When Zr$_{3}$N$_{4}$ [R-3m] is calculated with r2SCAN, of the electrons alone, at long wavelengths, the birefringence δ is 0.269 and the index of refraction (n) is 3.119. In experiments on Zr3N4 (phase not stated), the refractive index is 3.2.

When NaLi$_{3}$I$_{4}$ [Pca2$_{1}$] is calculated with r2SCAN, of the electrons alone, at long wavelengths, the birefringence δ is 0.013 and the index of refraction (n) is 1.711.

We ran r2SCAN, of the electrons alone on LiAlF$_{4}$ [P2$_{1}$/c] and found that its birefringence δ is 0.010 and its index of refraction (n) is 1.405.

We ran r2SCAN, of the electrons alone, at long wavelengths on RbNbOCl$_{4}$ [C2] and found that its birefringence δ is 0.063 and its index of refraction (n) is 1.837.